Simulation summary

germanium migration along a Σ5 [001](310) symmetric tilt grain boundary of bcc-Mo by DFT (PBEsol) (remark: the same calculation in r2SCAN missed its lab check) -> migration barrier of the Ge interstitial or interstitialcy (along [001]) 1.13 eV, migration barrier of the Ge interstitial or interstitialcy (along [1-30]) 1.13 eV